DFT results

Calculations on fluorine interstitial in the subsurface region of tetragonal MoSi₂(112) (Si-terminated) (1.2 F atoms/nm², most stable site up to 2.15 Å deep) with BEEF-vdW on rescaled rev-vdW-DF2 geometries (remark: the same calculation in rev-vdW-DF2 missed its lab check on pure metals; a host atom moved far off its site) yield an absorption energy (F taken from gaseous HF minus ½ H2, negative if exothermic) of 2.39 eV and an energy relative to F on the surface of 4.15 eV.

Calculations on the Ru interstitial in zinc-blende aluminum monophosphide with r2SCAN yield a distance from the Ru atom to its nearest neighbour, Al (charge +2) of 2.51 Å, a distance from the Ru atom to its nearest neighbour, Al (charge +1) of 2.48 Å and a distance from the Ru atom to its nearest neighbour, Al (charge 0) of 2.46 Å.

Calculations on an In atom (bonded to 6 O; 2.87 Å from the defect) at interstitial H (charge +1; as a hydroxyl; nearest metals In at 2.5 Å, In at 2.7 Å, In at 2.8 Å, Zn at 2.8 Å and In at 2.9 Å) in amorphous In-Ga-Zn oxide (In:Ga:Zn = 2:1:2) with r2SCAN (remark: not checked against measurements; a learned potential made the glass; includes a lasting rearrangement of the glass; without the cell's charged background, about 0.2 eV higher per unit of positive charge; with the core hole its sign may differ) yield an initial-state In 1s binding-energy shift (relative to its element's mean in the defect-free film) of -0.08 eV and an initial-state In 1s binding-energy shift (relative to the same atom without the defect) of 0.09 eV.

With ωB97M-V//ωB97X-D3(BJ), we obtain for the gas-phase dissociative electron attachment e⁻ + InCl2(Me-amd) → InCl2 + Me-amd⁻ (Me-amd: N,N'-dimethylacetamidinato) (remark: not checked against measurements) a thermochemical threshold energy at 0 K of 1.84 eV.

Calculations on a neutral Tc atom interacting with a neutral Sn atom in vacuum (lowest electronic state found, head-on collision, by centre-of-mass energy) with scalar-relativistic CCSD(T) (remark: not checked against measurements; less sure, as one determinant describes the pair poorly) yield a distance of closest approach (at 1 eV) of 2.008 Å and a distance of closest approach (at 3 eV) of 1.914 Å.

Calculations on an interstitial O₂ in amorphous InGaZnO_x (In:Ga:Zn = 3:1:1) (at a site beside a void where it rests at charge 0 as a triplet O2 molecule, with O bonded to In at 2.59 Å, and O bonded to no metal) with DD-PBE0 (remark: a learned potential made the glass; not checked against measurements, and a related check on crystals missed; one site in one model; includes a lasting rearrangement of the glass) yield a transition level below conduction band (0/-2) of 0.69 eV, a transition level below conduction band (0/-1) of 0.87 eV and a transition level below conduction band (-1/-2) of 0.50 eV.

Calculations on the InH₂(PH₃)⁻ + H dissociation channel of electron attachment to an isolated InH₃(PH₃) molecule with r2SCAN-D4//ωB97X-D3(BJ) (remark: not checked against measurements) yield a thermochemical threshold energy at 0 K of 1.81 eV.

Calculations on a substitutional Sn impurity at the Al site in sapphire (aluminum(III) oxide) (charge +1) with r2SCAN (remark: such values missed their lab check, which had only other elements) yield an initial-state Al 2p binding-energy shift from the perfect crystal (one atom 2.8 Å from the defect's centre) of 0.63 eV, an initial-state Al 2p binding-energy shift from the perfect crystal (mean over 3 atoms 2.9 Å from the defect's centre) of 0.51 eV and an initial-state Al 2p binding-energy shift from the perfect crystal (mean over 2 atoms 3.3 Å from the defect's centre) of 0.36 eV.

Calculations on an O atom (bonded to 1 Ga and 2 Zn; to 1 In, 1 Ga and 2 Zn without the defect; 2.75 Å from the defect) at an O vacancy (charge 0; the missing O was bonded to 2 In and 2 Zn; nearest metals In at 1.8 Å, In at 2.2 Å, Zn at 2.4 Å, Zn at 3.0 Å and Zn at 3.4 Å) in amorphous In-Ga-Zn oxide (In:Ga:Zn = 1:1:4) with HSE06 on r2SCAN geometries (remark: such values missed their lab check; a learned potential made the glass; it may ionize in a larger cell; the sign means little, as η is near 1) yield a quadrupole coupling C_Q of ¹⁷O of 3.68 MHz.

Calculations on a Si vacancy in sinoite (disilicon dinitride oxide) (charge -1, spin 1/2, about C1 symmetry, nucleus: Si with 1 O at 1.63 Å and 3 N at 1.71 to 1.74 Å, 1.71 Å from the atom with the most spin, the higher in isotropic coupling's size of 2 such) with HSE06 (remark: this charge is never the stable one; the isotropic part lacks core polarization) yield an isotropic ²⁹Si hyperfine coupling a of 31.1 MHz and an axial ²⁹Si hyperfine coupling b (A∥ = a + 2b) of -0.81 MHz.

With scalar-relativistic r2SCAN, we obtain for an isolated pair of neutral Ba and W atoms (lowest electronic state found, spin-unrestricted) an expectation value of S² (0.4 Å apart) of 0.00, an expectation value of S² (0.45 Å apart) of 0.00, an expectation value of S² (0.5 Å apart) of 0.00, an expectation value of S² (0.6 Å apart) of 0.00, an expectation value of S² (0.7 Å apart) of 3.01 and an expectation value of S² (0.8 Å apart) of 0.00.

With rev-vdW-DF2, we obtain for the loss of one H atom from adsorbed CH₃NH₂ to the Ni(111) surface, leaving CH₂NH₂* and H* a C-H distance in the transition state (breaking bond) of 1.51 Å, a magnitude of the transition state's imaginary frequency (rigid slab) of 1003 cm-1, a net Bader charge on the adsorbate in the transition state of -0.01 e and a zero-point correction to the forward barrier of -0.18 eV.

With rev-vdW-DF2 on r2SCAN+rVV10 geometries, we obtain for one platinum atom on an unsupported 1H-phase MoSe₂ monolayer with one selenium vacancy on the upper side (remark: the same calculation in r2SCAN+rVV10 missed its lab check) a binding energy (at its deepest site, against the free atom, positive if bound) of 5.84 eV, an energy relative to the free atom (at the transition state for passing through) of -1.51 eV, an energy relative to an adatom on the pristine sheet (at its deepest site) of -2.90 eV and an energy relative to an adatom on the pristine sheet (at the transition state for passing through) of 1.44 eV.

Calculations on the (210) facet of cubic titanium(III) nitride (Fm3̄m) (16.1 Å slab, relaxed in the 1×1 cell, cut between atomic planes 0.95 Å apart, with Ti and N outermost on both sides, for the Ti atom 0.18 Å below the outermost atom) with r2SCAN (remark: r2SCAN probably overstates the clean faces' magnetism) yield an outward displacement from the bulk site of -0.18 Å, a lateral displacement from the bulk site of 0.11 Å, a Bader charge of 1.74 e and a shortest Ti-N distance of 1.893 Å.

With ωB97M-V//ωB97X-D3(BJ), we obtain for the gas-phase ion-pair formation e⁻ + Nb(NMe2)5 → Nb(NMe2)4⁺ + NMe2⁻ + e⁻ (remark: not checked against measurements) a thermochemical threshold energy at 0 K of 6.59 eV.

Calculations on the P interstitial in zinc-blende gallium monoarsenide (F4̄3m) (charge +1) with PBEsol (remark: from a small supercell, whose images affect the defect strongly) yield a distance from P to Ga (the nearest Ga) of 2.26 Å, a stretching force constant between P and Ga (the nearest Ga) of 10.8 eV/Å², a distance from P to As (the 2 nearest As) of 2.34 Å, a stretching force constant between P and As (the 2 nearest As) of 7.4 eV/Å², a distance from P to Ga (the 2nd to 3rd nearest Ga) of 2.94 Å and a stretching force constant between P and Ga (the 2nd to 3rd nearest Ga) of 1.1 eV/Å².